Computed values

formula  space group  case  method  remark  result
BaAl2Sb2O7  R32  K substituting for Ba (KBa)  DD-RSH-CAM  further charges may be stable  transition level above valence band (0/-1) 1.42 eV; transition level below conduction band (0/-1) 4.37 eV
FrSc(SeO4)2  P-3  interstitial H  r2SCAN with HSE06 band edges  -  transition level above valence band (+1/-1) 3.25 eV; transition level below conduction band (+1/-1) 2.96 eV
Cu2MgO4  I4_1/a  native O interstitial (O(i))  HSE06 hybrid DFT  -  transition level above valence band (+2/+1) 0.07 eV; transition level below conduction band (+2/+1) 2.05 eV; transition level above valence band (+1/0) 0.75 eV; transition level below conduction band (+1/0) 1.37 eV
SbS2  C2/m  S vacancy defect (VS), 4i site at (0.49, 0, 0.68)  r2SCAN+rVV10 with HSE06 band edges  further charges may be stable  transition level above valence band (+1/0) 0.21 eV; transition level below conduction band (+1/0) 1.14 eV; transition level above valence band (0/-2) 0.70 eV; transition level below conduction band (0/-2) 0.64 eV
ordered Hg0.25Cd0.75S  P-43m  S vacancy defect (VS)  DD-RSH-CAM  -  transition level above valence band (+2/0) 1.45 eV; transition level below conduction band (+2/0) 0.66 eV
wurtzite aluminum nitride  -  complex formed by an interstitial H atom and C substituting for N (H(i)–C(N))  PBE0  -  transition level above valence band (+1/0) 0.86 eV; transition level above valence band (0/-2) 4.87 eV
C16H6O8Pb2  C2/m  O vacancy defect (VO), 8j, frac. coords. 0.12 0.13 0.33  r2SCAN+rVV10 with HSE06 band edges  -  transition level above valence band (+2/+1) 0.51 eV; transition level below conduction band (+2/+1) 2.75 eV; transition level above valence band (+1/0) 1.21 eV; transition level below conduction band (+1/0) 2.04 eV; transition level above valence band (0/-1) 2.76 eV; transition level below conduction band (0/-1) 0.50 eV
Ca5Si2N6  C2/m  Si vacancy, site 4i at 0.33 0 0.43  r2SCAN with HSE06 band edges  -  transition level above valence band (+2/+1) 1.48 eV; transition level below conduction band (+2/+1) 2.24 eV; transition level above valence band (-3/-4) 1.84 eV; transition level below conduction band (-3/-4) 1.89 eV